First-principles data

Q: What does transition-state theory on optB88-vdW//r2SCAN+rVV10 give for the reaction triazole → C2H2N3* + H* (by N-H scission, with the H going to the surface's N; triazole = 1,2,4-triazole) on bare TiN(100) (1.16 nm² cell, gas at 10 Pa) (remark: r2SCAN+rVV10 missed its lab check on sticking probabilities)?
A: The Arrhenius activation energy of the reaction from the adsorbed state (250 °C) is 0.18 eV, the log10 of the rate constant of the reaction from the adsorbed state in s⁻¹ (250 °C) is 11.1, the log10 of the reverse rate constant in s⁻¹ (250 °C) is 9.8 and the log10 of the forward rate per site in s⁻¹, ignoring the reverse reaction (250 °C) is 4.4.

Task: estimate the r2SCAN+rVV10 result for Y-substituted m-phase Hf₀.₅Zr₀.₅O₂ (P21/c) with an Y cation fraction of 6.25% and a compensating O-vacancy fraction of 1.56% (in-plane lattice fixed to the polar phase's (001) plane at +2% biaxial strain, most stable orientation of this phase, one Hf₁₅Zr₁₅Y₂O₆₃ special quasirandom structure).
Answer: volume per cation site 35.23 Å³ and mean in-plane stress (positive if tensile) 0.0 GPa

Q: What does RPBE//rev-vdW-DF2 give for the reaction Si2H6* → 2 SiH3* on Mo(110) precovered with 10.7 F per nm² (1.12 nm² cell) (remark: the layer rearranges into a higher form than its reference, and a lower one may exist; an adsorbed state may be short-lived; the layer has a lower arrangement that the search missed; only an estimate, as no saddle converged; further bonds break past the saddle)?
A: The reverse activation barrier from the separately adsorbed products is 3.72 eV.

Task: estimate the r2SCAN meta-GGA result for O on N's site next to a vacancy of Al in wurtzite AlN (P63mc) (charge -2, atom: Al with 1 O at 1.82 Å and 3 N at 1.87 to 1.89 Å, 1.8 Å from the defect).
Answer: Bader charge of Al (ground state) 2.41 e and change in the Bader charge of Al (from the perfect crystal) 0.01 e

Q: What does HISS give for oxygen vacancy in amorphous mixed In–Ga oxide, metal ratio In:Ga = 1:5 (180-atom model no. 2, E_F = E_CBM, chemical potential from ½O₂) (remark: a learned potential made the glass; not checked against measurements)?
A: The formation energy at the most stable site (charge +2) is 4.11 eV and the formation energy at the most stable site (charge 0) is 3.21 eV.

Q: What does vdW-DF2 give for dicobalt hexacarbonyl tert-butylacetylene adsorbed on Ir(111), with a quarter layer of O in fcc hollows (2×2) (not dissociated, surface concentration 0.98E14 cm-2) (remark: at best metastable, as a reacted form is lower in r2SCAN+rVV10)?
A: The shortest bond from adsorbate C to surface Ir is 2.13 Å.

Q: What does optB88-vdW//rev-vdW-DF2 give for the reaction CH3CO* → CH3C* + O* on Pt(111) (remark: the same calculation in rev-vdW-DF2 missed its lab check)?
A: The activation barrier from the adsorbed reactant is 2.11 eV.

Q: What does rev-vdW-DF2//r2SCAN+rVV10 give for the etch step (*O)3Ti(OH) + HF(g) → (*O)3TiF + H2O(g) (HF replacing OH; Ti in place of the reacting Si atom) on α-cristobalite SiO2(101) with 4.9 single silanols per nm² (1.63 nm² cell) (remark: r2SCAN+rVV10 missed its lab check on barriers; a higher saddle may lie on the way; the saddle covers only a later part of the step)?
A: The activation barrier (from the start of the path) is 0.11 eV, the transition-state energy (relative to the separated reactants) is -0.86 eV and the overall barrier (largest rise from any state to a later one, desorption included) is 0.67 eV.

Task: estimate the r2SCAN-D4//ωB97X-D3(BJ) result for the gas-phase silylation reaction CuCl + SiHCl₃ → Cu(SiCl₃) + HCl (remark: not checked against measurements).
Answer: activation enthalpy at 298 K (from separated reactants, singlet path) 70.2 kJ/mol

Task: estimate the RPBE//r2SCAN+rVV10 result for the reaction Ni(Me2amd)2* → Ni vacancy + Ni(Me2amd)2(g) (Me2amd = N,N'-dimethylacetamidinate) at a top Ni atom (originally bonded to 5 Cl) on (101̄4) surface of NiCl₂ (cell area 1.44 nm²) (remark: not checked against measurements; its electronic state is in doubt).
Answer: desorption energy of the etch product 0.05 eV

Task: estimate the HSE06 (partly with r2SCAN force constants) + T-matrix and Boltzmann transport result for Pb replacing Al (PbAl) in alpha-Al₂O₃ (direction-averaged, q = +1, n_def = 1e20 cm⁻³, carrier-phonon scattering not included) (remark: the same calculation in r2SCAN missed its lab check on dopants that give free carriers; may not be converged in the phonon mesh).
Answer: lattice thermal conductivity at 300 K (with only the defect's mass change) 26.2 W/(m K)

Task: estimate the HSE06 hybrid DFT result for the Pd interstitial (Pdᵢ) in HfZrO₄ (Pc, monoclinic) (ordered alloy, lowest-energy configuration along the migration path) (remark: a rival form or path lies close; not checked against measurements).
Answer: lowest principal value of the elastic dipole (positive if it expands the crystal) (charge +2, Fermi level at the valence band top) 18.1 eV, middle principal value of the elastic dipole (positive if it expands the crystal) (charge +2, Fermi level at the valence band top) 20.3 eV and highest principal value of the elastic dipole (positive if it expands the crystal) (charge +2, Fermi level at the valence band top) 36.4 eV

Q: What does RPBE + defect scattering theory give for Co vacancy in CoSi (P213) (remark: not checked against measurements; only the initial slope, as a whole at.% may add far less)?
A: The residual resistivity in the dilute limit is 127 μΩ cm per at.%.

Task: estimate the PBE0-D3(BJ)//ωB97X-D3(BJ) result for the NSi₂H₆⁻ + SiCl₃ fragmentation channel in DEA to gaseous SiCl₃(NSi₂H₆) (remark: not checked against measurements).
Answer: thermochemical threshold energy at 0 K 1.89 eV

Q: What does HSE06 on r2SCAN geometries give for a Zn atom (neighbours O at 1.93, 1.97 and 1.98 Å; nearest metal Ga at 2.93 Å; 1.94 Å from the defect) at an O vacancy (charge +1; the missing O was bonded to 1 In and 2 Zn; nearest metals Zn at 1.9 Å, Zn at 2.0 Å, In at 2.7 Å, Ga at 3.6 Å and Zn at 3.6 Å) in amorphous phase of InGaZnO₄ (270 K/ps quench) (remark: a learned potential made the glass; this form is never the stable one in HSE06)?
A: The net s spin on the atom (in its PAW sphere) is 0.059 electrons, the net p spin on the atom (in its PAW sphere) is 0.048 electrons and the net d spin on the atom (in its PAW sphere) is 0.000 electrons.

Task: estimate the RPBE ΔSCF on r2SCAN+rVV10 geometries result for a C atom (in C9H9O3Ru; bonded to 2 H and C, and to Ru of the surface) of the adsorbed product of the step Ru(dmbd)(CO)3 → C9H9O3Ru* + H* (Ru(dmbd)(CO)3 dissociates at a C-H bond of one of the diene's methyls; dmbd = 2,3-dimethylbutadiene) on Ru(0001), with a quarter layer of O in hcp hollows (2×2) (coverage 0.99 per nm²) (remark: its lab check passed, but had no case like this; the product may have lower forms).
Answer: core-level C 1s binding energy (from the Fermi level, calibrated to one measured line) 283.18 eV

Task: estimate the r2SCAN meta-GGA result for a Ga atom (with a share of the trapped electrons; neighbours O at 1.88, 1.89 and 1.94 Å; nearest metal Zn at 2.75 Å; 1.46 Å from the defect) at an O vacancy (charge 0; the missing O was bonded to 2 In, 1 Ga and 1 Zn; nearest metals Ga at 1.5 Å, In at 1.9 Å, Zn at 2.0 Å, In at 2.6 Å and Ga at 3.0 Å) in amorphous In-Ga-Zn oxide (In:Ga:Zn = 3:1:2) (remark: such values missed their lab check; a learned potential made the glass).
Answer: quadrupole coupling C_Q of ⁷¹Ga 10.8 MHz and field-gradient asymmetry η 0.87

Q: What does PBEsol on r2SCAN geometries give for Co diffusing interstitially in Ti₂AlC (P6₃/mmc, hexagonal)?
A: The magnetic moment of Co (at the transition state) is 0.0 μB.

Task: estimate the PBE0-D3(BJ) result for gaseous P(OSiMe3)3.
Answer: dipole moment 1.69 D, HOMO energy -6.57 eV, theoretical HOMO-LUMO gap 6.24 eV, zero-point energy 915.4 kJ/mol, standard entropy at 298 K 745 J/(mol K) and harmonic wavenumber of the strongest infrared band 934 cm-1

Q: What does rev-vdW-DF2 give for atomic C on I-precovered Rh(111) (6.0 I/nm²) (A = 1.01 nm²)?
A: The shortest bond from adsorbate C to surface Rh is 1.84 Å.

Q: What does PBEsol ΔSCF on HSE06 geometries give for an O atom (bonded to 3 Al at 1.76 to 1.95 Å; 5.8 Å into the amorphous Al2O3 from the interface) in a stack of Al2O3 on cation-terminated In0.5Ga0.5As(001) (remark: atoms' shifts narrowly missed their lab check; one small model of the interface; the alloy is an ordered stand-in)?
A: The core-level O 1s binding-energy shift (relative to the mean line inside the amorphous Al2O3) is -0.07 eV, the initial-state part of the O 1s shift (relative to the mean line inside the amorphous Al2O3) is -0.05 eV and the final-state (screening) part of the O 1s shift (relative to the mean line inside the amorphous Al2O3) is -0.02 eV.

Q: What does LAK give for OsO2 (P42/mnm) (r2SCAN structure)?
A: The ballistic conductance per area (across the (001) plane) is 0.366 ×10¹⁵ S/m², the ballistic conductance per area (across the (100) plane) is 0.436 ×10¹⁵ S/m², the ballistic conductance per area (across the (110) plane) is 0.446 ×10¹⁵ S/m², the ballistic conductance per area (across the (101) plane) is 0.404 ×10¹⁵ S/m² and the ballistic conductance per area (across the (111) plane) is 0.412 ×10¹⁵ S/m².

Q: What does HSE06 ΔSCF give for a Si atom (bonded to 1 O at 1.71 Å and 2 Si at 2.45 Å; 0.0 Å from the defect's centre; at the Si/SiO2 interface at the channel's lower face) at a Si dangling bond (backed by two Si and one O) (charge -1; at the Si/SiO2 interface at the channel's lower face) in a stack of HfO2/nitrided SiO2 on Si(001) (remark: atoms' shifts narrowly missed their lab check; one small model of the interface; the frozen core made Si's shifts 12% too large in test molecules)?
A: The core-level Si 2p binding-energy shift (relative to the mean line inside the Si without the defect) is -0.41 eV.

Q: What does r2SCAN meta-GGA give for a Zn atom (bonded to 4 O; 3.21 Å from the defect) at interstitial H (charge -1; as H on metal; nearest metals Zn at 1.6 Å, Zn at 1.9 Å, Zn at 2.6 Å, Ga at 2.8 Å and Zn at 3.2 Å) in amorphous In-Ga-Zn-O (In:Ga:Zn = 1:1:2) (remark: such values missed their lab check; a learned potential made the glass; usually not the lowest form at this charge)?
A: The quadrupole coupling C_Q of ⁶⁷Zn is 13.2 MHz and the field-gradient asymmetry η is 0.62.

Task: estimate the ωB97X-D3(BJ) result for gaseous Si(iBu)Cl2⁻ (singlet, anion of: dichloro(isobutyl)silicon).
Answer: Si-C distance (center to ligand) 1.934 Å, Si-Cl distance (center to ligand) 2.219 Å, smallest C-Si-Cl angle 94 degrees, largest C-Si-Cl angle 95 degrees and Cl-Si-Cl angle 98 degrees

Q: What does ωB97M-V without VV10//ωB97X-D3(BJ) give for gaseous TiCpMe (name: (cyclopentadienyl)(methyl)titanium)?
A: The dipole moment is 1.79 D.

Task: estimate the r2SCAN-D4//ωB97X-D3(BJ) result for the gas-phase ion-pair formation e⁻ + ZnCl2(NH3) → ZnCl2⁻ + NH3⁺ + e⁻ (remark: not checked against measurements).
Answer: thermochemical threshold energy at 0 K 9.62 eV

Task: estimate the r2SCAN meta-GGA result for an O atom (bonded to 4 Zn; 2.90 Å from the defect) at interstitial H (charge +1; as a hydroxyl; nearest metals Zn at 2.3 Å, Zn at 2.4 Å, Zn at 2.5 Å, Zn at 2.6 Å and In at 2.7 Å) in amorphous In-Ga-Zn oxide (In:Ga:Zn = 1:1:4) (remark: such values missed their lab check; a learned potential made the glass; the sign means little, as η is near 1).
Answer: quadrupole coupling C_Q of ¹⁷O -1.71 MHz and field-gradient asymmetry η 0.98

Task: estimate the r2SCAN meta-GGA result for Mg on Ga's site in zinc-blende GaAs (F-43m) (in its lowest form at each charge).
Answer: isotropic principal value of the elastic dipole (positive if it expands the crystal) (charge -1, Fermi level at the valence band top) 3.1 eV

Task: estimate the transition-state theory on PBEsol result for an isolated Ag adatom on Pd(111) (remark: the same calculation in r2SCAN+rVV10 missed its lab check on barriers; only a scale, as the barrier is under 3 kT).
Answer: rate per path of hopping in the easiest direction (100 °C) 8e+10 s⁻¹, rate per path of hopping in the easiest direction (250 °C) 1.8e+11 s⁻¹ and rate per path of hopping in the easiest direction (400 °C) 2.9e+11 s⁻¹

Task: estimate the LAK ΔSCF on r2SCAN geometries result for an O atom (neighbours Zn at 1.92 Å (which has 5 O), Zn at 1.93 Å (4 O), Zn at 1.95 Å (4 O), Zn at 2.06 Å (5 O)) in indium zinc oxide (amorphous, 1 In per 5 Zn) (quenched, defect-free, sample ID 1) (remark: not checked against measurements; a learned potential made the glass).
Answer: core-level O 1s binding-energy shift (relative to its element's mean in the defect-free film) -0.56 eV

Q: What does CCSD(T)//PBE0-D3(BJ) give for the gas-phase reaction Hf(MeCp)2Me(OMe) + HF → Hf(MeCp)2MeF + MeOH (remark: not checked against measurements)?
A: The reaction enthalpy at 298 K is -44.1 kJ/mol.